Ta₃Si₅ (P4/mmm, tetragonal), on the lattice of Ta3Ge5 by PBEsol -> DOS near E_F (about ±0.2 eV) 0.786 states/eV per atom